First-principles data

Within DFT (r2SCAN), a freestanding 2.9-nm-thick (10$\bar{1}$1)-oriented thin film of Ti [P6$_{3}$/mmc, no. 194] (26 atomic layers thick, outermost Ti layer on each side 0.37 Å from the subsurface layer before relaxation) (remark: magnetic here, unlike the bulk, perhaps spuriously) is found to have a relaxed interlayer spacing (layers 1 and 2 from the top) of 0.396 Å, a relaxed interlayer spacing (layers 2 and 3 from the top) of 1.730 Å and a relaxed interlayer spacing (layers 3 and 4 from the top) of 0.334 Å. A freestanding 2.95-nm-thick (001)-oriented thin film of NbAs [I4$_{1}$md, no. 109] (non-symmetric slab, 20 layers of atoms, niobium-terminated upper face decorated with ordered hydrogen adatoms at an areal density of 8.3 nm⁻²) was studied in DFT (r2SCAN) (remark: magnetic here, unlike the bulk, perhaps spuriously; not relaxed again in its lowest spin state), where its relaxed interlayer spacing (layers 1 and 2 from the top) equals 0.922 Å, its relaxed interlayer spacing (layers 2 and 3 from the top) equals 1.971 Å and its relaxed interlayer spacing (layers 3 and 4 from the top) equals 0.979 Å. Within DFT (r2SCAN), a freestanding 0.65-nm-thick (11$\bar{2}$0)-oriented thin film of MoP [P$\bar{6}$m2, no. 187] (4 layers of atoms, upper face decorated with ordered hydrogen adatoms at an areal density of 5.6 nm⁻²) (remark: magnetic here, unlike the bulk, perhaps spuriously) is found to have a relaxed interlayer spacing (layers 1 and 2 from the top) of 1.604 Å, a relaxed interlayer spacing (layers 2 and 3 from the top) of 1.597 Å and a relaxed interlayer spacing (layers 3 and 4 from the top) of 1.547 Å. Within DFT (PBEsol), a freestanding 3.96-nm-thick (0001)-oriented thin film of Co [P6$_{3}$/mmc, no. 194] (20-layer slab) is found to have a relaxed interlayer spacing (layers 1 and 2 from the top) of 1.924 Å, a relaxed interlayer spacing (layers 2 and 3 from the top) of 2.013 Å and a relaxed interlayer spacing (layers 3 and 4 from the top) of 1.968 Å. A freestanding 3.08-nm-thick (111)-oriented thin film of Rh [Fm$\bar{3}$m, no. 225] (14 layers of atoms, upper face decorated with ordered oxygen adatoms at an areal density of 8 nm⁻²) was studied in DFT (r2SCAN), where its relaxed interlayer spacing (layers 1 and 2 from the top) equals 2.252 Å, its relaxed interlayer spacing (layers 2 and 3 from the top) equals 2.184 Å and its relaxed interlayer spacing (layers 3 and 4 from the top) equals 2.200 Å. A freestanding 2-nm-thick (0001)-oriented thin film of Cu$_{2}$Al$_{3}$ [P$\bar{3}$m1, no. 164] (20-atomic-layer slab, Al-terminated on both sides, unrelaxed spacing of 0.95 Å to the subsurface Cu layer) was studied in DFT (r2SCAN) (remark: magnetic here, unlike the bulk, perhaps spuriously), where its relaxed interlayer spacing (layers 1 and 2 from the top) equals 0.909 Å, its relaxed interlayer spacing (layers 2 and 3 from the top) equals 0.678 Å and its relaxed interlayer spacing (layers 3 and 4 from the top) equals 0.984 Å. A freestanding 2.84-nm-thick (10$\bar{1}$0)-oriented thin film of Ni$_{2}$Al$_{3}$ [P$\bar{3}$m1, no. 164] (atomic layers: 25, termination: Al on both faces) was studied in DFT (r2SCAN), where its relaxed interlayer spacing (layers 1 and 2 from the top) equals 1.076 Å, its relaxed interlayer spacing (layers 2 and 3 from the top) equals 1.177 Å and its relaxed interlayer spacing (layers 3 and 4 from the top) equals 1.123 Å. Within DFT (r2SCAN), a freestanding 0.85-nm-thick (01$\bar{1}$2)-oriented thin film of Pt$_{2}$Al$_{3}$ [P$\bar{3}$m1, no. 164] (12-layer slab) is found to have a relaxed interlayer spacing (layers 1 and 2 from the top, negative as they have swapped) of -0.005 Å, a relaxed interlayer spacing (layers 2 and 3 from the top) of 0.270 Å and a relaxed interlayer spacing (layers 3 and 4 from the top) of 1.773 Å. A freestanding 1.43-nm-thick (110)-oriented thin film of ScAl [Pm$\bar{3}$m, no. 221] (6-layer slab) was studied in DFT (r2SCAN), where its relaxed interlayer spacing (layers 1 and 2 from the top) equals 2.406 Å, its relaxed interlayer spacing (layers 2 and 3 from the top) equals 2.459 Å and its relaxed interlayer spacing (layers 3 and 4 from the top) equals 2.365 Å.